DFT results

crystal	system	theory	result
gaseous Ga(NMe3)	name: (trimethylamine)gallium	ωB97X-D3(BJ)	Hirshfeld charge on the Ga atom -0.17 e; Hirshfeld charge on the trimethylamine ligand 0.17 e; Hirshfeld spin population on the Ga atom 0.88; Hirshfeld spin population on the trimethylamine ligand 0.12
gaseous GaFI⁻	singlet, anion of: fluoroiodogallium	ωB97X-D3(BJ)	Hirshfeld charge on the Ga atom -0.04 e; Hirshfeld charge on the F atom -0.43 e; Hirshfeld charge on the I atom -0.53 e
gaseous GaO	name: gallium monoxide	ωB97X-D3(BJ)	Hirshfeld charge on the Ga atom 0.43 e; Hirshfeld charge on the O atom -0.43 e; Hirshfeld spin population on the Ga atom 0.44; Hirshfeld spin population on the O atom 0.56
gaseous Ga(allyl)	name: (allyl)gallium	ωB97X-D3(BJ)	Hirshfeld charge on the Ga atom 0.21 e; Hirshfeld charge on the allyl ligand -0.21 e
gaseous GaMe2(dmae)⁺	doublet, cation of: (2-dimethylaminoethoxo)dimethylgallium	ωB97X-D3(BJ)	Hirshfeld charge on the Ga atom 0.55 e; least positive Hirshfeld charge on one methyl ligand -0.02 e; most positive Hirshfeld charge on one methyl ligand 0.21 e; Hirshfeld charge on the 2-dimethylaminoethoxo ligand 0.26 e; Hirshfeld spin population on the Ga atom 0.11; lowest Hirshfeld spin population on one methyl ligand 0.08